| Formula | Case | Functional | Remark | Result |
|---|---|---|---|---|
| amorphous ternary oxide containing gallium and zinc in a mole ratio of 1 to 2 | Zn atom (neighbours O at 1.90, 1.94 and 2.09 Å; H at 1.68 Å; nearest metal Zn at 3.04 Å; 1.68 Å from the defect) at an O vacancy holding one H (charge +1; as H on metal; the missing O was bonded to 1 Ga and 3 Zn; nearest metals Zn at 1.7 Å, Zn at 2.3 Å, Zn at 2.5 Å, Zn at 2.6 Å and Ga at 3.3 Å) | r²SCAN | such values missed their lab check; a learned potential made the glass; includes a lasting rearrangement of the glass; the sign means little, as η is near 1 | quadrupole coupling C_Q of ⁶⁷Zn -19.8 MHz; field-gradient asymmetry η 0.94 |
| amorphous ternary oxide containing gallium and zinc in a mole ratio of 1 to 5 | Zn atom (bonded to 4 O; to 3 O without the defect; 3.91 Å from the defect) at an O vacancy holding two H (charge 0; as two H on metals; the missing O was bonded to 1 Ga and 3 Zn; nearest metals Zn at 1.6 Å, Ga at 2.0 Å, Zn at 2.2 Å, Zn at 2.3 Å and Ga at 3.3 Å) | LAK on r2SCAN geometries | such values missed their lab check; a learned potential made the glass | quadrupole coupling C_Q of ⁶⁷Zn -38.7 MHz |